Within r2SCAN, La$_{2}$OSe$_{2}$ (space group Ibam) is found to have a ΔE(VB1–VB2) of 0.01 eV.
Within r2SCAN+rVV10, K$_{3}$PmEr$_{2}$Te$_{6}$ (space group C2/m) is found to have a ΔE(VB1–VB2) of 0.00 eV.
Within r2SCAN, NaSn (space group I4$_{1}$/acd) is found to have a ΔE(VB1–VB2) of 0.00 eV.
Within r2SCAN+rVV10, ZrH$_{2}$Cl$_{6}$ (space group C2/c) is found to have a ΔE(VB1–VB2) of 0.04 eV.
RhAsTe (space group Pca2$_{1}$) was studied in r2SCAN, where its ΔE(VB1–VB2) equals 0.28 eV.
Within r2SCAN, magnesium niobate (MgNb$_{2}$O$_{6}$) (space group P2$_{1}$/c) is found to have a ΔE(VB1–VB2) of 0.00 eV.
Within r2SCAN+rVV10, C$_{12}$H$_{11}$NO$_{7}$ (space group P-1) is found to have a ΔE(VB1–VB2) of 0.00 eV.
Within r2SCAN+rVV10, KSbCl$_{4}$ (space group C2/c) is found to have a ΔE(VB1–VB2) of 0.24 eV.
Within r2SCAN+rVV10, C8H6ClNO (space group P21/c) is found to have a ΔE(VB1–VB2) of 0.00 eV.
Na$_{3}$AsSO$_{3}$·7H$_{2}$O (space group P2$_{1}$) was studied in r2SCAN, where its ΔE(VB1–VB2) equals 0.00 eV.
Within r2SCAN+rVV10, Na$_{2}$LiScBr$_{6}$ (space group R3) is found to have a ΔE(VB1–VB2) of 0.00 eV.
C$_{11}$H$_{11}$NO$_{2}$ (space group P2$_{1}$) was studied in r2SCAN+rVV10, where its ΔE(VB1–VB2) equals 0.08 eV.
Na$_{2}$PmHoSe$_{4}$ (space group P2/m) was studied in r2SCAN+rVV10, where its ΔE(VB1–VB2) equals 0.00 eV.
Li$_{2}$TlVSe$_{4}$ (space group I-42m) was studied in r2SCAN+rVV10, where its ΔE(VB1–VB2) equals 0.51 eV.
Within r2SCAN+rVV10, Pb$_{3}$Bi$_{2}$Se$_{2}$S$_{4}$ (space group R-3m) is found to have a ΔE(VB1–VB2) of 0.26 eV.
Within r2SCAN+rVV10, CdGa$_{4}$Sb$_{4}$Se (space group R3m) is found to have a ΔE(VB1–VB2) of 0.00 eV.
Within r2SCAN+rVV10, CsBiSnBr$_{6}$ (space group P312) is found to have a ΔE(VB1–VB2) of 0.84 eV.
Within r2SCAN+rVV10, BaCaMgSb2 (space group Cmc21) is found to have a ΔE(VB1–VB2) of 0.30 eV.
YAuO3 (space group P21/m) was studied in r2SCAN, where its ΔE(VB1–VB2) equals 0.44 eV.
CsGeBrF2 (space group P21/m) was studied in r2SCAN+rVV10, where its ΔE(VB1–VB2) equals 0.00 eV.
KLuBeF$_{6}$ (space group P2$_{1}$/m) was studied in r2SCAN, where its ΔE(VB1–VB2) equals 0.00 eV.
Cs$_{2}$RbTaPo$_{4}$ (space group I-42m) was studied in r2SCAN+rVV10, where its ΔE(VB1–VB2) equals 0.00 eV.
Ag$_{2}$AsS$_{2}$ (space group Pc) was studied in r2SCAN, where its ΔE(VB1–VB2) equals 0.13 eV.
C$_{4}$H$_{10}$N$_{12}$O$_{2}$ (space group Cc) was studied in r2SCAN+rVV10, where its ΔE(VB1–VB2) equals 0.00 eV.
Within r2SCAN+rVV10, C$_{10}$H$_{9}$ClN$_{2}$O (space group P-1) is found to have a ΔE(VB1–VB2) of 0.01 eV.
Within r2SCAN, silver(I) oxide (Ag$_{2}$O) (space group Ibam) is found to have a ΔE(VB1–VB2) of 0.29 eV.
Within r2SCAN, K$_{2}$Sn(BO$_{3}$)$_{2}$ (space group R-3m) is found to have a ΔE(VB1–VB2) of 0.28 eV.
K$_{4}$CdAsP (space group R3m) was studied in r2SCAN+rVV10, where its ΔE(VB1–VB2) equals 0.00 eV.
Within r2SCAN, Sc$_{4}$N$_{2}$S$_{3}$ (space group C2/m) is found to have a ΔE(VB1–VB2) of 0.50 eV.
Within r2SCAN, Tl2BeSnF6 (space group P1) is found to have a ΔE(VB1–VB2) of 1.07 eV.
Within r2SCAN+rVV10, Rb$_{4}$CuAuAs$_{2}$ (space group C2/m) is found to have a ΔE(VB1–VB2) of 0.43 eV.
Within r2SCAN, Ag$_{2}$SnGeS$_{4}$ (space group Pmn2$_{1}$) is found to have a ΔE(VB1–VB2) of 0.00 eV.